DFT results

* BaTlAs in P3m1, Zn substituting for Tl, 1 in 9: r²SCAN+D3(BJ) (remark: doubtful: it includes the strain energy of another functional's geometry) energy of substitution 0.70 eV
* sinoite (disilicon dinitride oxide): DSH calculated width of the largest electronic gap close to EF 8.130 eV, calculated energy separation between the highest filled and lowest empty states 8.130 eV
* Zn₂Pt₁₆Si₉ (zinc platinum silicide) in P1, no. 1, pair in the far arrangement: DFT (PBEsol) (remark: doubtful: the cells may differ in a second way, such as a distortion that only some of them made, so their differences needn't come from the stated change) pair interaction energy (negative = attractive) 0.401 eV
* Cd₂ZnSSe₂ in P3m1, no. 156, neutral S vacancy (next to 1 Cd and 3 Zn), pure-element reservoirs, 36-atom supercell: r²SCAN+SOC (remark: doubtful: it includes the strain energy of another functional's geometry) formation energy 3.15 eV
* intermetallic TaRh₂ in Cmmm, no. 65, (010) surface, film 17.9 angstroms in thickness: DFT (PBEsol) surface energy σ 2.95 J/m2
* intermetallic Ca₂Rh₂In₇Sn in Pmm2, no. 25, intermediate pair: optB88-vdW (remark: doubtful: it includes the strain energy of another functional's geometry) pair interaction energy (negative = attractive) 0.077 eV
* Hf₃PTe₃ in P2₁/m, no. 11, Se substituting for Te (4-fold site), 1/12 substitution: DFT (r2SCAN) density of states within about 0.4 eV of the Fermi energy 0.339 states/eV per atom
* TaTi₅C₄Si₂ in P-3m1, no. 164, vanadium substituting for Ti (site 1 of 3), 1/20 substitution: DFT (PBEsol) density of states within about 0.4 eV of the Fermi energy 0.327 states/eV per atom